[DFT (LDA)] AgW (No. 67), (1 0 0) face, 7.9 Å slab (remark: doubtful: it includes the strain energy of another functional's geometry): surface energy γ = 2.1 J m⁻²
[PET-MAD-S 1.6+D3(BJ) (machine-learned potential)] PdMgF₆ (No. 148): heat of formation = -2.4 eV atom⁻¹
[HSEsol] Co₆HfAs₄ (No. 187): density of states within about 0.4 eV of the Fermi energy = 0.449 states/eV per atom
[SevenNet-l3i5 (machine-learned potential)] Ni₂Co₂Hf₄Si₅Ge₃ (No. 8): heat of formation = -0.5 eV atom⁻¹
[DFT (LDA)] AlGa₂PAs₂ (No. 44), (0 1 0) face, 5.9 Å slab (remark: doubtful: it includes the strain energy of another functional's geometry): surface energy γ = 0.9 J m⁻²
[DFT (PBEsol)] CoTa₂Ti₂ (No. 139), neutral vacancy on the Ta sublattice (V_{Ta}), 25-site supercell, all Δμ = 0 relative to the elemental phases: formation energy E_f = 2.1 eV
[r²SCAN+D3(BJ)] Sb4S2SeTe3 (Cm): harmonic mean of the directional hole effective masses = 0.272 m₀
[rev-vdW-DF2] SnPd₅Se₂ (No. 139), sheet, 1-layer-thick film: work function Φ = 4.8 eV
[DFT (PBEsol)] Al₄Ni₃Pt (No. 139), neutral vacancy on the Al sublattice (V_{Al}) (next to 6 Al, 6 Ni and 2 Pt), supercell of 32 atoms: density of states within about 0.4 eV of the Fermi energy = 0.459 states/eV per atom
[HSE06+D3] SnTeS₄ (No. 12), sheet, 5-layer-thick film (remark: doubtful: the cell may not be fully relaxed): distance between the outermost atomic planes = 27.34 angstrom, mean interlayer spacing ⟨d⟩ = 6.083 angstrom
[DFT (PBEsol)] AgCr4AlS8 (F-43m), neutral Cr vacancy, 28-atom cell (remark: not the ground state): cell spin magnetic moment = 18 μ_B, largest local magnetic moment (spin contribution) = 2.706 μ_B
[DFT (PBEsol)] Co₃Ti₂Sc (No. 123), (1 0 1) face, 11.3 Å slab: work function Φ = 3.7 eV